Simulation summary

| compound | system | method | remark | result |
|---|---|---|---|---|
| elementary step WO$_{2}$F$_{2}$* → WO$_{2}$F* + F* on the Si termination of tetragonal WSi$_{2}$(112) at 4.8 nm⁻² O precoverage | 1.24 nm² surface supercell | optB88-vdW//rev-vdW-DF2 | the same calculation in rev-vdW-DF2 missed its lab check on clean surfaces' barriers; the surface itself rearranges; the barrier may be too high, as the path starts above the reactants' lowest state; the saddle has no imaginary mode on a rigid slab | reaction barrier measured from the adsorbed reactant 0.43 eV; reverse activation barrier from the separately adsorbed products 0.98 eV |
| Ga on Al sites at the Σ9 (221)[1$\bar{1}$0] STGB in fcc Al | one gallium atom for every 0.48 nm² of grain boundary, elongated normal to it at 0 K with transverse dimensions constrained, 80-site bicrystal of least width 5.6 Å, boundaries separated by 14 Å, strain based on the clean bicrystal's length, positive values tensile | PBEsol | not fully relaxed; a rearranged structure's, as it has already given way in part | normal stress under 31.5% tensile strain 6.3 GPa; normal stress under 33% tensile strain 6.2 GPa |
| CH$_{3}$* → CH$_{2}$* + H* step on the (101) face of Al/Cu-terminated θ-CuAl$_{2}$ | - | harmonic transition-state theory on r2SCAN+rVV10//rev-vdW-DF2 | the same calculation in rev-vdW-DF2 missed its lab check on barriers | lg(k$_{fwd}$/s⁻¹) at 200 °C -0.6; lg(k$_{fwd}$/s⁻¹) at 300 °C 1.6; lg(k$_{fwd}$/s⁻¹) at 400 °C 3.2; log10 of the backward rate constant in site⁻¹ s⁻¹ at 300 °C and unit coverages 6.0 |
| amorphous phase of GeSe$_{2}$ | one He atom, at the bottleneck of one simulation cell, centered 2.21 Å from the nearest atom of the unperturbed glass, shortest guest–host contact He···Se 2.81 Å | PBE0-D3(BJ) on r2SCAN+rVV10 geometries | not checked against measurements; a learned potential made the glass | overall permeation barrier along the optimal minimum-energy path (MEP) through the glass, referenced to the isolated gas species 0.28 eV; energy barrier for diffusion along the easiest path through the glass (highest point minus lowest-energy site) 0.31 eV |